DFT results

DD-PBE0 on HSE06 geometries gives Cr_Si in zinc-blende silicon carbide (3C polytype, charge +1, spin 1/2, about D2d symmetry, nucleus: Si with 4 C at 1.88 to 1.90 Å, 3.1 Å from the atom with the most spin, mean of 8 alike) (remark: the isotropic part lacks core polarization) an isotropic ²⁹Si hyperfine coupling a of -24.4 MHz and an axial ²⁹Si hyperfine coupling b (A∥ = a + 2b) of -1.81 MHz.

DFT-HSE06 predicts that S on Si's site next to Se on Si's site in diamond cubic Si (space group Fd-3m) (charge +1, spin 1/2, about C3v symmetry, nucleus: Si with 1 S at 2.29 Å and 3 Si at 2.33 to 2.36 Å, with the most spin, mean of 3 alike) (remark: probably depends on the cell's size; sensitive to the k-mesh; the isotropic part lacks core polarization) has an isotropic ²⁹Si hyperfine coupling a of -16.9 MHz and an axial ²⁹Si hyperfine coupling b (A∥ = a + 2b) of -5.52 MHz.

DD-PBE0 on HSE06 geometries predicts that Ni_Si in zinc-blende SiGe (an ordered alloy, charge -1, spin 1/2, about Cs symmetry, nucleus: Si with 4 Ge at 2.40 to 2.42 Å, 3.74 Å from the atom with the most spin, mean of 2 alike) (remark: not the lowest state that a search found; not HSE06's ground state; the isotropic part lacks core polarization) has an isotropic ²⁹Si hyperfine coupling a of -16.1 MHz and an axial ²⁹Si hyperfine coupling b (A∥ = a + 2b) of -2.16 MHz.

r2SCAN on HSE06 geometries gives the (Mg_Si–Mg_Si) defect complex in quartz (silicon dioxide) (space group No. 154) (charge -1, spin 1/2, about C1 symmetry, nucleus: Si with 4 O at 1.60 to 1.70 Å, 2.63 Å from the atom with the most spin) (remark: the isotropic part lacks core polarization) an isotropic ²⁹Si hyperfine coupling a of 11.9 MHz and an axial ²⁹Si hyperfine coupling b (A∥ = a + 2b) of -0.64 MHz.

r2SCAN on HSE06 geometries gives Pb_Si in beta-silicon nitride (charge -1, spin 1/2, about Cs symmetry, nucleus: Si with 4 N at 1.66 to 1.77 Å, 3.08 Å from the atom with the most spin, mean of 2 alike) (remark: this charge is never the stable one; the isotropic part lacks core polarization) an isotropic ²⁹Si hyperfine coupling a of 5.34 MHz and an axial ²⁹Si hyperfine coupling b (A∥ = a + 2b) of -1.25 MHz.